Calculated properties

An O atom (bonded to 1 In, 1 Ga and 1 Zn; 3.69 Å from the defect) at interstitial H (charge +1; as a hydroxyl; nearest metals Zn at 2.2 Å, Ga at 2.3 Å, In at 2.4 Å, In at 2.6 Å and Zn at 2.7 Å) in InGaZnO4 with an amorphous structure was studied in r2SCAN meta-GGA (remark: not checked against measurements; a learned potential made the glass; without the cell's charged background, about 0.2 eV higher per unit of positive charge; with the core hole its sign may differ), where its initial-state O 1s binding-energy shift (relative to its element's mean in the defect-free film) equals 0.24 eV and its initial-state O 1s binding-energy shift (relative to the same atom without the defect) equals 0.20 eV.